First-principles data

At the r2SCAN level, NiAs-type PtBi shows a modulus of rigidity of 32 GPa and a Young's modulus (Y) of 89 GPa.
According to r²SCAN+rVV10, SbTe (P-3m1) has a modulus of rigidity of 22 GPa and a Young's modulus (Y) of 53 GPa.
According to r2SCAN, Ta2Mo2C3 (C2/m) has a modulus of rigidity of 143 GPa and a Young's modulus (Y) of 360 GPa.
At the r²SCAN+rVV10 level, ScGe3 (Cmcm) shows a modulus of rigidity of 64 GPa and a Young's modulus (Y) of 155 GPa.
At the r²SCAN+rVV10 level, monoclinic Na<sub>2</sub>Gd<sub>2</sub>Sb<sub>2</sub>Se<sub>9</sub> (#12) shows a modulus of rigidity of 20 GPa and a Young's modulus (Y) of 49 GPa.
According to r²SCAN+rVV10, orthorhombic Cs<sub>2</sub>HfO<sub>3</sub> (#63) has a modulus of rigidity of 23 GPa and a Young's modulus (Y) of 60 GPa.
According to r2SCAN, rhombohedral ZnAlPSe (#160) has a modulus of rigidity of 41 GPa and a Young's modulus (Y) of 104 GPa.
At the r²SCAN+rVV10 level, Na2ThSe3 (C2/m) shows a modulus of rigidity of 22 GPa and a Young's modulus (Y) of 54 GPa.
At the r²SCAN+rVV10 level, monoclinic SbAsTe<sub>3</sub> (#12) shows a modulus of rigidity of 17 GPa and a Young's modulus (Y) of 42 GPa.
According to r2SCAN, W2AlSi3 (P4mm) has a modulus of rigidity of 159 GPa and a Young's modulus (Y) of 384 GPa.
At the r2SCAN level, MoPt2-type VPt<sub>2</sub> (#71) shows a modulus of rigidity of 119 GPa and a Young's modulus (Y) of 306 GPa.
At the r2SCAN level, trigonal Hf<sub>5</sub>Sn<sub>2</sub> (#164) shows a modulus of rigidity of 50 GPa and a Young's modulus (Y) of 131 GPa.